Calculated properties

According to r2SCAN+rVV10 with HSE06 band edges, the 1L ZrS₃/Sb(0001) interface (remark: this method failed a lab check: a barrier's change between two contacts, against spectra) has a barrier height ΦBn of 0.143 eV and a barrier height ΦBp of 1.881 eV.
According to r2SCAN, largely disordered NiY on amorphous Al2O3 with 2 O/nm² between them (remark: a learned potential made the glass; this method failed its lab check) has a WF_eff of 3.195 eV.
At the r2SCAN+rVV10 level, monoclinic SrAl₄O₇(110) covered by hexagonal WS₂(0001) shows an ideal work of separation (W_sep) of 0.42 J/m2, a closest atomic contact across the interface of 2.58 angstrom and an interface dipole (ID) of -0.27 eV.
At the r2SCAN+rVV10 level, I-42d AgGaTe2(101) on P-4m2 Si3Ge(112) [diamond structure (110)] shows an ideal work of separation (W_sep) of 1.16 J/m2, a closest atomic contact across the interface of 2.37 angstrom and an interface dipole (ID) of -0.38 eV.
At the r2SCAN+rVV10 level, W(110) (Im-3m) covered by monoclinic TaAs₂(20-1) shows an ideal work of separation (W_sep) of 3.62 J/m2, a closest atomic contact across the interface of 2.45 angstrom and a contact potential across the interface of 0.20 eV.
According to r2SCAN+rVV10, cubic TbTe(100) covered by orthorhombic VB(010) has an ideal work of separation (W_sep) of 2.77 J/m2, a closest atomic contact across the interface of 2.66 angstrom and a contact potential across the interface of 0.37 eV.
At the r2SCAN+rVV10 level, P21 HfZrO4(10-2) on Fm-3m Pt(111) (remark: this method missed its lab check) shows an out-of-plane electronic dielectric constant of the film of 4.85.
According to r2SCAN+rVV10 with HSE06 band edges, a film of hexagonal TiB₂(0001) on rhombohedral CaCO₃(0001) (remark: this method failed a lab check: a barrier's change between two metals on one substrate) has a barrier height ΦBn of 1.72 eV and a barrier height ΦBp of 5.41 eV.